Calculated properties

copper (Cu) (#225), ordered alloy formed by replacing 1 out of every 16 Cu atoms with Li, charge-neutral Cu₁₅Li supercell (Im-3m); DFT-r2SCAN (remark: good to about 1 Å³); volume change per Li atom (from the pure host): 0.5 Å³